Calculated properties

Calculations on a free-standing (001) slab of polar orthorhombic (Pca21) ZrO<sub>2</sub> with 12 cation layers (polarized along c, with OH⁻ and H⁺ bound to the positive and negative surfaces respectively, each at a coverage of 1 per 27 Å²) with r²SCAN on r²SCAN+rVV10 geometries (remark: not checked against measurements; rough, as the bare film leaves this phase) yield a reaction energy ΔE per +/− charge pair deposited on the surfaces of the adsorbate-free slab, with H<sub>2</sub>O as reactant (negative if downhill) of -1.047 eV.
Calculations on a free-standing (101) film of 8 cation layers cut from polar orthorhombic (Pca21) HfO2 (polar axis c, at +1.5% biaxial strain, with 1 × (OH⁻ added on the positive face and H⁺ added on the negative face) per 37 Å² cell) with r²SCAN+rVV10 (remark: not checked against measurements; the bare film is only metastable) yield a reaction energy ΔE per +/− charge pair deposited on the surfaces of the adsorbate-free slab, with H<sub>2</sub>O as reactant (negative if downhill) of -3.156 eV.
With HSE06 on r²SCAN+rVV10 geometries, we obtain for an unsupported (100) nanosheet comprising 6 cationic layers of antipolar Pbca-Hf<sub>0.5</sub>Zr<sub>0.5</sub>O<sub>2</sub> (indexing cell: 10.0 × 5.2 × 5.1 Å, cation order: alternating Hf/Zr planes, H<sub>2</sub>O coverage: 1 per 27 Å² cell on each face) (remark: the same calculation in r2SCAN+rVV10 missed its lab check; the bare film is only metastable) a binding energy per adsorbed H<sub>2</sub>O relative to the pristine film (negative for favorable binding) of -1.732 eV.